crystal	space group	system	functional	calculated band gap [eV]	measured
rocksalt barium telluride	-	(110) facet, 7.5 Å thin film	HSE06@PBE	1.64	-
rhombohedral Bi	R-3m	(0001) surface, 11.6 Å film	PBE+D3(BJ)	0.00	bulk Bi (R-3m): smallest direct gap = 0.01 eV (semimetal, gap at L point, approximate)
layered hexagonal aluminum nitride	-	(101̄0) facet, 8.6 Å thin film	GLLB-SC	3.74	bulk AlN (wurtzite, P63mc): band gap = 6.2 eV (298 K)
CrCl₃ (chromium trichloride)	-	2D sheet	GGA-PBE	1.90	-
ordered ZrSn₀.₅Ge₀.₅SiN₄	Pm, no. 6	-	DFT-LDA	1.73	-
LaSi2NbO8	I-4m2	(100) surface, 3.5 Å film	PBE0@PBE	4.16	-
LaSbTe	P4/nmm, no. 129	(100) facet, 8.8 Å thin film	GGA-PBE	0.19	-
CaMgF₄	P4/mmm, no. 123	-	HSE06@PBE	8.55	-
Sb₃GaSe₂S₂Te₂	-	2D sheet	r²SCAN+D3(BJ)	0.41	-
YTe₃ (yttrium tritelluride)	Cmcm, no. 63	2D sheet, N = 2 layers	vdW-DF-cx	0.00	-
ordered Ge₀.₂₅Si₀.₇₅	P2/m, no. 10	(001) facet, H-capped slab of thickness 20.3 Å	GLLB-SC	1.02	-
C40 tungsten disilicide	-	(0001) facet, 6.6 Å thin film	PW91	0.00	WSi2 (hexagonal, P6222): band gap = 0.4 eV (film, from temperature dependence of resistivity, resistivity versus temperature)